1. barium tin lead oxide Ba2SnPbO6 (space group Cmmm), in the unit cell of Ba2SnTiO6: HSE06 calculated smallest direct gap 2.428 eV
2. bismuth aluminum oxide BiAl3O6 (space group R3): revPBE calculated smallest direct gap 2.807 eV